DFT results

r2SCAN run on HfCoRhCu [Pmmm] finished: unsigned quadrupole coupling constant (QCC) of Co = 45.6 MHz, highest nuclear quadrupole resonance frequency of cobalt = 9.77 MHz, electric field gradient Vzz at Rh = -8.22 ×10²¹ V/m², EFG asymmetry (Rh) = 0.36, electric field gradient Vzz at Cu = 2.38 ×10²¹ V/m², EFG asymmetry (Cu) = 0.66
r2SCAN run on orthorhombic MgPdAuGa [Pmmm] finished: unsigned quadrupole coupling constant (QCC) of Pd = 36.0 MHz, highest nuclear quadrupole resonance frequency of palladium = 10.8 MHz, electric field gradient Vzz at Ga = -3.11 ×10²¹ V/m², EFG asymmetry (Ga) = 0.79, unsigned quadrupole coupling constant (QCC) of Ga = 12.8 MHz, highest nuclear quadrupole resonance frequency of gallium = 7.06 MHz
r2SCAN run on orthorhombic CaPa2MoO8 [Cmmm] finished: unsigned quadrupole coupling constant (QCC) of Mo = 3.89 MHz, highest nuclear quadrupole resonance frequency of molybdenum = 1.09 MHz
r2SCAN run on Mo3Re2C [P4132] finished: unsigned quadrupole coupling constant (QCC) of Re = 369 MHz, highest nuclear quadrupole resonance frequency of rhenium = 111 MHz, electric field gradient Vzz at C = -0.96 ×10²¹ V/m², EFG asymmetry (C) = 0.00